DFT results

ordered Cd0.6Hg0.4S0.8Se0.2 [I-4m2], (100)-oriented surface, 4.2 Å film; r2SCAN+D3(BJ); EA: 3.95 eV
IrRhZnSi [F-43m]; GGA-PBEsol; E_form: -0.56 eV atom⁻¹
TaNb7AsP7 [P2], neutral As-on-Nb antisite (site 3 of 5), 32-atom cell; r²SCAN; mean radial displacement of the defect's first coordination shell (positive outward): 0.063 Å; max. displacement of host atoms: 0.121 Å
MgCd4SeTe4 [Cm], neutral Mg interstitial, 30-atom cell; M06-HF (remark: doubtful); calculated largest energy gap near the Fermi level: 4.552 eV
Zn2GeO4 (zinc orthogermanate) [I-42d]; DD-PBE0; strong-absorption onset (α = 10 μm⁻¹): 5.113 eV; reflectance R at λ = 589 nm: 7.569 %; n(589 nm): 1.759; imaginary refractive index (589 nm): 0.000; n(193 nm): 1.899; imaginary refractive index (193 nm): 0.266; vs measured: Zn2GeO4 (R-3): refractive index 1.769 (at 589 nm, middle principal value)
WMo2AlN4 [P3m1], (11-20)-oriented surface, 7.4 Å film; r²SCAN; avg. NN distance rNN: 1.927 Å; slab thickness between the outermost nuclei: 6.373 Å; shortest interatomic contact: 1.815 Å
LaNiO3 [R-3c], beryllium substituting for nickel, 12.5% Be; HSE; M_tot per cell: 6 μ_B; maximum local spin moment: 1.537 μ_B
CdTe (cadmium(II) telluride) [P4_2/mnm], (001)-oriented surface, 11.5 Å film; vdW-DF-cx; EA: 3.72 eV; vs measured: CdTe (F-43m): electron affinity 4.28 eV (p-type)